Computed values

HfZr2NbN (P4/mmm) by DFT (r2SCAN) -> formation enthalpy -0.76 eV atom⁻¹
EuNb8O14 (Pbam) by DFT (r2SCAN) -> formation enthalpy -2.76 eV atom⁻¹
K3Na2PuO6 (C2/m) by DFT (r2SCAN) -> formation enthalpy -2.13 eV atom⁻¹
Ni2RhCu (I4/mmm) by DFT (r2SCAN) -> formation enthalpy 0.04 eV atom⁻¹
NdCoB5O10 (P21/c) by r²SCAN+U -> formation enthalpy -2.76 eV atom⁻¹
Y4MgS7 (Cm) by DFT (r2SCAN) -> formation enthalpy -2.26 eV atom⁻¹
PtAuTeO6 (C2/c) by DFT (r2SCAN) -> formation enthalpy -0.59 eV atom⁻¹
Ca2MgTcO6 (P21/c) by DFT (r2SCAN) -> formation enthalpy -2.60 eV atom⁻¹
C3H4N4 (P21/c) by r²SCAN+rVV10 -> formation enthalpy 0.04 eV atom⁻¹
YCoPd2Ga4 (R-3m) by DFT (r2SCAN) -> formation enthalpy -0.56 eV atom⁻¹
KTcH2F8 (P-1) by r²SCAN+rVV10 -> formation enthalpy -2.28 eV atom⁻¹
Sr2Ca6IrPt (Fm-3m) by DFT (r2SCAN) -> formation enthalpy -0.34 eV atom⁻¹
V12Ga3Ge (Pmmm) by DFT (r2SCAN) -> formation enthalpy -0.27 eV atom⁻¹
WP4O13 (P-1) by r²SCAN+rVV10 -> formation enthalpy -2.17 eV atom⁻¹
CaTi2S4 (C2/m) by DFT (r2SCAN) -> formation enthalpy -1.82 eV atom⁻¹
Ta4InGaC2 (P-6m2) by DFT (r2SCAN) -> formation enthalpy -0.52 eV atom⁻¹
Ca6MgGa5 (Cmmm) by DFT (r2SCAN) -> formation enthalpy -0.42 eV atom⁻¹
Gd2TeSe2 (Immm) by r²SCAN+rVV10 -> formation enthalpy -1.96 eV atom⁻¹
Rb2NpPuO6 (Fm-3m) by DFT (r2SCAN) -> formation enthalpy -2.91 eV atom⁻¹
AgIn2Ga (Amm2) by DFT (r2SCAN) -> formation enthalpy 0.03 eV atom⁻¹
FeV3O8 (C2) by r²SCAN+U -> formation enthalpy -2.18 eV atom⁻¹
Y3In3ZrSe8 (R-3m) by r²SCAN+rVV10 -> formation enthalpy -1.51 eV atom⁻¹
C4H10O2SSn (Pnma) by r²SCAN+rVV10 -> formation enthalpy -0.40 eV atom⁻¹
Hg2IrF8 (C2/m) by DFT (r2SCAN) -> formation enthalpy -1.64 eV atom⁻¹
Cs2LiScAs2 (Ibam) by r²SCAN+rVV10 -> formation enthalpy -0.99 eV atom⁻¹
Sr2Ni5Sn4 (C2/m) by DFT (r2SCAN) -> formation enthalpy -0.34 eV atom⁻¹
HfCu4Si2 (P42/mnm) by DFT (r2SCAN) -> formation enthalpy -0.33 eV atom⁻¹
Ba2Eu3Cu2Mn2O12 (I4/mmm) by r²SCAN+U -> formation enthalpy -2.49 eV atom⁻¹
Nb5Fe (Cmmm) by DFT (r2SCAN) -> formation enthalpy 0.05 eV atom⁻¹
Rb3In2I5 (C2/m) by r²SCAN+rVV10 -> formation enthalpy -1.20 eV atom⁻¹
Rh6GeB3 (P21/m) by DFT (r2SCAN) -> formation enthalpy -0.37 eV atom⁻¹
BaMgNiF7 (P21/c) by r²SCAN+U -> formation enthalpy -3.20 eV atom⁻¹